Computed values

Within PBEsol, randomly placed interstitial O atoms in TiSi2 (Cmcm) (12.1 per 100 lattice sites, begun on the site that a later DFT search found) is found to have an energy shift per interstitial if initialised instead on the learned-potential site of -0.06 eV.
Within r²SCAN on PBEsol geometries, randomly distributed N interstitials in IrAl (Pm$\bar{3}$m) (c = 6.1/100 per lattice site, initialized at the position found in a DFT site search) (remark: the interstitials may not be on their most stable site; many interstitials left their starting site; a cell changed shape, which a film might not allow; not fully relaxed) is found to have an energy shift per interstitial if initialised instead on the learned-potential site of 0.09 eV.